DFT results

[r2SCAN with HSE06 band edges] Li8 Nb2 O9 [P-1, #2], O-site vacancy, 2i site at (0.42, 0.36, 0.06), under the growth conditions most favorable for the defect (remark: further charges may be stable): defect formation energy at mid-gap = -1.31 eV
[r2SCAN with HSE06 band edges] Hf3 O12 Y4 [P-1, #2], Al at the Hf position, 2i site at (0.49, 0.99, 0.75), under the growth conditions most favorable for the defect (remark: further charges may be stable): defect formation energy at mid-gap = 0.69 eV
[r2SCAN with HSE06 band edges] β-NbON, O on the N site, in equilibrium with the host's decomposition products (remark: further charges may be stable): defect formation energy at mid-gap = -1.06 eV
[r2SCAN+rVV10 with HSE06 band edges] C12H10CdN2O8 [P2/c, #13], Cl at the O position, Wyckoff 4g, x = 0.04, y = 0.2, z = 0.61, equilibrium with the decomposition phases (remark: further charges may be stable): defect formation energy at mid-gap = 1.17 eV
[r2SCAN with HSE06 band edges] Ba1 N2 Zr1 [P4/nmm, #129], S at the N position, 2c site at fractional coordinates (0.25, 0.25, 0.68), growth optimized for forming this defect (remark: further charges may be stable): defect formation energy at mid-gap = 0.74 eV
[r2SCAN with HSE06 band edges] rutile SnO2 [P4_2/mnm, #136], Hf at the Sn position, at the chemical potential limit most favorable to the defect: defect formation energy at mid-gap = 0.33 eV
[r2SCAN with HSE06 band edges] Ba3 O9 W2 [R-3c, #167], La at the Ba position, at the chemical potential limit most favorable to the defect: defect formation energy at mid-gap = 0.13 eV
[r2SCAN with HSE06 band edges] La2 O5 Ti1 [Pnma, #62], Ti interstitial, at the chemical potential limit most favorable to the defect (remark: further charges may be stable): defect formation energy at mid-gap = -1.85 eV
[r2SCAN+rVV10 with HSE06 band edges] C2 Cu1 N3 [Cmcm, #63], Mg at the Cu position, in equilibrium with the host's decomposition products: defect formation energy at mid-gap = 0.93 eV
[r2SCAN with HSE06 band edges] Mg6CdZnO8 [P4/mmm], Al on Zn's site, in the growth that favours it most (remark: further charges may be stable): defect formation energy at mid-gap = 0.25 eV
[r2SCAN with HSE06 band edges] Al2 Ge1 N4 Zn1 [I-42m, #121], O at the N position, in equilibrium with the host's decomposition products (remark: further charges may be stable): defect formation energy at mid-gap = 0.66 eV
[r2SCAN with HSE06 band edges] Ba1 La2 O5 Pt1 [P4/mbm, #127], Pt on the La site, at the chemical potential limit most favorable to the defect: defect formation energy at mid-gap = 1.39 eV
[r2SCAN with HSE06 band edges] DyNbO4 [I41/a], F on O's site, in the growth that favours it most (remark: further charges may be stable): defect formation energy at mid-gap = -0.42 eV
[r2SCAN with HSE06 band edges] Sr2Al6O11 [Pnnm], Si on Al's site, site 8h at 0.12 0.29 0.21, in the growth that favours it most: defect formation energy at mid-gap = -0.66 eV
[r2SCAN with HSE06 band edges] benitoite-type KMgP3O9, K on the Mg site, at the chemical potential limit most favorable to the defect (remark: further charges may be stable): defect formation energy at mid-gap = 0.52 eV
[r2SCAN with HSE06 band edges] O3 Sr1 Ti1 [Imma, #74], Ti on the Sr site, at the chemical potential limit most favorable to the defect (remark: further charges may be stable; By its imaginary polar vibration the perfect crystal would distort at 0 K, and these numbers are for the undistorted form): defect formation energy at mid-gap = -1.21 eV
[r2SCAN with HSE06 band edges] Cs3 O8 P2 Y1 [P2_1, #4], Mg at the Y position, 2a site, fractional coordinates 0.34, 0.79, 0.34, growth limit where the defect forms most readily (remark: further charges may be stable): defect formation energy at mid-gap = -0.17 eV
[r2SCAN with HSE06 band edges] c-In2O3, P interstitial, at the chemical potential limit most favorable to the defect: defect formation energy at mid-gap = -1.20 eV
[r2SCAN with HSE06 band edges] Y2ScN3 [P-3m1], interstitial Sc, in the growth that favours it most (remark: further charges may be stable): defect formation energy at mid-gap = 1.78 eV
[r2SCAN with HSE06 band edges] B-Nb2O5 [C2/c], Nb vacancy, in the growth that favours it most: defect formation energy at mid-gap = 6.07 eV
[r2SCAN with HSE06 band edges] LiVO2(TeO3) [P212121], Te on V's site, in the growth that favours it most: defect formation energy at mid-gap = 0.99 eV
[r2SCAN with HSE06 band edges] Ba4 O10 Sn3 [I4/mmm, #139], Cl at the O position, Wyckoff site 4e at 0, 0, 0.21, growth conditions giving the lowest defect formation energy (remark: further charges may be stable): defect formation energy at mid-gap = 0.31 eV
[r2SCAN with HSE06 band edges] Ge1 O5 Sr3 [P4/ncc, #130], Sb at the Ge position, at the chemical potential limit most favorable to the defect (remark: further charges may be stable): defect formation energy at mid-gap = 1.65 eV
[r2SCAN+rVV10 with HSE06 band edges] In2 Se4 Sr1 [Fddd, #70], Mn at the In position, lattice site 32h, frac. coords 0.09 0.0 0.95, in the growth limit where the defect forms most readily: defect formation energy at mid-gap = 0.44 eV